Calculated properties

crystal  space group  case  method  remark  energy of solution ΔE_sol (ZPE not included) [eV]  E_sol (with ZPE) [eV]
NbC  Fm-3m, No. 225  oxygen trapped by the niobium vacancy, O coordination: 5 Nb, host C off-site, includes vacancy creation, reference states: gaseous O2 for O, pure element for removed Nb  DFT (r2SCAN)  not checked against measurements; the defect's cell may have distorted, which slightly raises its energy  2.14  2.15